{"formula": "lone Ta adatom on a suspended 1H-MoS₂ sheet, one layer thick, with a 21.8° tilt boundary of pentagons and heptagons with Mo-Mo bonds", "case": "at the transition state for passing through", "xc": "r²SCAN+rVV10", "energy cost of deforming the sheet [eV]": 3.74}
{"formula": "slab model of the tetragonal Hf₀.₅Zr₀.₅O₂ (101) surface (P42/nmc, free-standing, 6 cation layers)", "case": "indexed on a 3.6 × 3.6 × 5.2 Å cell, Hf and Zr in alternate planes, bare, doped with 2 Gd for Hf and 1 O vacancy per 45 Å² cell, dopants in the outermost cation layer", "xc": "r²SCAN+rVV10", "remark": "not checked against measurements; the doped film is only metastable; the k-mesh can miss a band edge; 4f levels left out", "IP (surface near the dopants) [eV]": 6.92, "ionization energy I of the face farther from the dopants [eV]": 7.08, "E_vac − E_CBM at the surface near the dopants [eV]": 2.61, "electron affinity of the far surface [eV]": 2.77, "calculated band gap Eg (counting any surface states) [eV]": 4.31}
{"formula": "product adduct in the gas-phase ligand-exchange reaction of Co(CH₂CHCH₂)(CO)₃ with SiH₂Cl₂ to give CoCl(CO)₃ and SiH₂ClCH₂CHCH₂", "case": "singlet", "xc": "ωB97X-D3(BJ)", "distance between the Si and C atoms that become bonded in the reaction [angstrom]": 1.87, "MBO(Si–C) for the bond formed during the reaction": 1.07}
{"formula": "epitaxial Re strained to the in-plane lattice of Rh(110)", "xc": "rev-vdW-DF2", "remark": "the same calculation in r2SCAN+rVV10 missed its lab check on wetting", "ΔEf (ML 1) per atom vs. unstrained bulk metal, negative for wetting [eV]": 0.47, "incremental formation energy per atom of layer 2 vs. unstrained bulk metal [eV]": 0.04, "incremental formation energy per atom of layer 3 vs. unstrained bulk metal [eV]": -0.01, "γ(1 ML/substrate) − γ(bare substrate), with μ_metal = E_bulk [J/m^2]": 0.74, "binding energy per atom of the first monolayer relative to free atoms (positive = bound) [eV]": 7.61, "energy per atom to bury the first monolayer beneath the top substrate layer [eV]": -0.83}
{"formula": "H_i near the a-HfO₂/a-Al₂O₃ interface", "case": "0.3 Å into the amorphous Al2O3 from interface 2, bonded to 1 O at charge +1, bonded to 2 Hf at charge -1", "xc": "r²SCAN", "remark": "one site in one model; shallow levels aren't counted; its depth differs with its charge", "equilibrium trap charge state with EF at Ev of a-HfO₂ [e]": 1, "equilibrium charge state at EF = EC in a-HfO₂ [e]": -1}
{"formula": "amorphous MoO₃ with 4.1 OH/nm² (model of the native oxide on Mo)", "case": "MoO2Cl2 adsorbed on a full inhibitor layer of butylphosphonic acid (bound by BuPO3H2 + OH* → PC4H10O3* + H2O; 3.4 per nm²), 1.46 nm² cell", "xc": "r²SCAN+rVV10", "remark": "not checked against measurements; one patch of a glass that a learned potential made", "ΔE_ads for the molecularly adsorbed state (negative = stable) [eV]": -0.69}
{"formula": "barium-doped HfO₂ in the polar Pca2_1 phase, Ba on 3.12% of cation sites with compensating V_O on 1.56% of O sites", "case": "(001) film at -2% biaxial strain, one quasi-random Hf31BaO63 cell", "xc": "r²SCAN", "remark": "not checked against measurements", "calculated band gap Eg (counting any defect levels) [eV]": 4.59}
{"formula": "diamond cubic Si", "sg": "Fd-3m", "case": "Pd on Si's site, charge +1, spin 1/2, about C3v symmetry, nucleus: Si with 3 Si at 2.34 to 2.38 Å and 1 Pd at 2.38 Å, 3.99 Å from the atom with the most spin, mean of 3 alike", "xc": "HSE", "remark": "rough, as it's sensitive to the k-mesh; the isotropic part lacks core polarization", "isotropic HFCC of ²⁹Si [MHz]": -8.52, "axial component b of the ²⁹Si hyperfine tensor (A∥ = a + 2b) [MHz]": -3.94}
{"formula": "one Mo adatom on freestanding perfect 1H-WSe₂ monolayer with the in-plane lattice expanded by 4% biaxially", "xc": "RPBE on r²SCAN+rVV10 geometries", "remark": "not checked against measurements; may not be converged; a trap on the path costs more to leave; assumes that the spin changes freely", "through-plane migration barrier across the sheet from the landing site [eV]": 0.13}
{"formula": "AlH(CH₃)Cl(a) → Al(CH₃)Cl(a) + H(a) on IrAl(110)-Al/Ir", "xc": "harmonic transition-state theory on rev-vdW-DF2", "remark": "this method missed its lab check on barriers; a bond is so stretched that an adsorbate may be little more than its pieces; no saddle was found on the path", "decadic logarithm of the forward rate coefficient in s⁻¹ at 200 °C": 11.5, "decadic logarithm of the forward rate coefficient in s⁻¹ at 300 °C": 11.9, "decadic logarithm of the forward rate coefficient in s⁻¹ at 400 °C": 12.2}
{"formula": "added copper atom in amorphous SiOₓ at x = 1.75", "case": "charge -1, mean over cells' lowest sites", "xc": "r²SCAN", "remark": "this method missed its lab check; the glass is a bond-switching model", "distance from Cu to its nearest neighbor [angstrom]": 1.81}
{"formula": "added aluminum atom in amorphous SiOₓ at x = 1.75", "case": "mean over cells' lowest sites", "xc": "DD-PBE0 on r²SCAN geometries", "remark": "not checked against measurements; the glass is a bond-switching model", "charge-state transition level (+/3+) referenced to the VBM [eV]": 2.00, "charge-state transition level (0/+) referenced to the VBM [eV]": 4.82}
{"formula": "wurtzite GaN", "sg": "P6₃mc, no. 186", "case": "Fe_Ga center, charge 0, spin 5/2, about C3v symmetry, nucleus: Ga with 4 N at 1.95 Å, 3.18 Å from the atom with the most spin, mean of 3 alike", "xc": "DD-PBE0 on HSE06 geometries", "remark": "the isotropic part lacks core polarization", "⁶⁹Ga isotropic hyperfine coupling [MHz]": 4.91, "dipolar hyperfine coupling T(⁶⁹Ga) (A∥ = A_iso + 2T) [MHz]": 1.07}
{"formula": "the gas-phase dissociative electron attachment e⁻ + Y(tBu)Cl2 → YCl2 + tBu⁻", "xc": "PBE0-D3(BJ)//ωB97X-D3(BJ)", "remark": "not checked against measurements", "thermochemical threshold Eth(0 K) [eV]": 2.64}
{"formula": "rhombohedral ZnInGaO₄", "sg": "R3m, no. 160", "case": "vanadium substitutional on Zn, ordered model, charge +3, no free-carrier scattering, 1e20 defects/cm³, averaged over directions", "xc": "HSE06 (partly with r²SCAN force constants) + T-matrix and Boltzmann transport", "remark": "the same calculation in r2SCAN missed its lab check on dopants that give free carriers; the real, disordered material conducts heat much less well", "κL (300 K, defect mass perturbation only) [W/m-K]": 25.2}
{"formula": "gas-phase reaction InMe2(OiPr) + NH3 → InMe(NH2)(OiPr) + CH4", "xc": "transition-state theory on ωB97M(2)//PBE0-D3(BJ)", "remark": "not checked against measurements; the barrier from the reactants' complex may be much higher", "log10 of the reaction frequency per molecule (s⁻¹) in 100 Pa of co-reactant at 200 °C": -8.3, "log10 of the reaction frequency per molecule (s⁻¹) in 100 Pa of co-reactant at 300 °C": -6.5, "log10 of the reaction frequency per molecule (s⁻¹) in 100 Pa of co-reactant at 400 °C": -5.2}
{"formula": "a-InGaZnO (In:Ga:Zn = 1:1:4)", "case": "O atom (bonded to 1 Ga and 3 Zn; 3.18 Å from the defect) at an O vacancy holding one H (charge +1; as H on metal; the missing O was bonded to 1 In, 1 Ga and 2 Zn; nearest metals Ga at 1.9 Å, Zn at 2.0 Å, In at 2.5 Å, Zn at 2.6 Å and Zn at 3.3 Å)", "xc": "HSE06 on r²SCAN geometries", "remark": "such values missed their lab check; a learned potential made the glass", "¹⁷O C_Q [MHz]": -2.64}
{"formula": "gas-phase reaction CH3NC(CH3)NCH2 → CH3CNCH3 + CH2N", "xc": "PBE0-D3(BJ)", "remark": "not checked against measurements", "ΔrH(298 K) [kJ/mol]": 306.3, "ΔrS at 298 K, 1 bar [J/(mol K)]": 177}
{"formula": "antimony adatom on a free-standing trigonal-prismatic (2H) WS₂ monolayer", "xc": "dielectric-dependent range-separated hybrid r²SCAN", "remark": "a charge is only barely stable", "q at EF = E_VBM + Eg/2 [e]": 0.00, "highest thermodynamically stable charge state [e]": 1, "lowest accessible stable charge state q [e]": -1}
{"formula": "2H-MoSe₂ (P63/mmc) substitutionally doped with bromine to 5.0×10²⁰ cm⁻³ (1.56% of the selenium sites)", "case": "bulk layered crystal, periodic array of neutral dopants, at the undoped r2SCAN+rVV10 lattice, no spin-orbit coupling", "xc": "LAK on r²SCAN+rVV10 geometries", "remark": "not checked against measurements", "impurity scattering potential for electrons (rms matrix element times cell volume) at q = 1.10 Å⁻¹ and 0.02 eV from the conduction band edge [eV Å³]": 49}
{"formula": "WC", "sg": "P-6m2", "case": "free-standing 1.09 nm diameter [2-1-10] nanowire, 26 atoms per repeat, as W13C13", "xc": "r²SCAN", "remark": "magnetic here, unlike the bulk, perhaps spuriously; functionals differ widely on its moments; its moments gain little, and may vanish with more k-points; another spin state competes", "Fermi-level DOS per atom [states/(eV atom)]": 0.377}
{"formula": "gaseous Ti(OiPr)⁺", "case": "triplet, cation of: isopropoxotitanium", "xc": "ωB97M-V//ωB97X-D3(BJ)", "remark": "the singlet is spin-contaminated, so the true gap is probably about twice this", "electronic energy of the singlet state with respect to the triplet state [eV]": 0.36}
{"formula": "aqueous conversion of [MoF4(OH)2]²⁻ (octahedral, triplet) to [MoOF4(H2O)]²⁻ (octahedral, singlet)", "case": "balanced by liquid water", "xc": "LC-ωPBE-D3(BJ)/SMD//B3LYP-D4 with no outer waters", "remark": "not checked against measurements", "standard free energy change ΔG° at 25 °C [kJ/mol]": 90.0}
{"formula": "amorphous SiO2 with 4.1 OH per nm²", "case": "reaction O-H* + TaCl5 → O-TaCl4* + HCl, 1.45 nm² cell, gas at 10 Pa", "xc": "transition-state theory on r²SCAN+rVV10", "remark": "this method missed its lab check on sticking probabilities; a lower path may exist; one patch of a glass that a learned potential made; the saddle may be that of another motion; the slab has a lower form", "base-10 logarithm of the per-site net rate in s⁻¹ at 150 °C, assuming no competing reactions": 4.1, "base-10 logarithm of the per-site net rate in s⁻¹ at 250 °C, assuming no competing reactions": 4.0, "base-10 logarithm of the per-site net rate in s⁻¹ at 350 °C, assuming no competing reactions": 3.9, "base-10 logarithm of the per-site net rate in s⁻¹ at 450 °C, assuming no competing reactions": 3.8}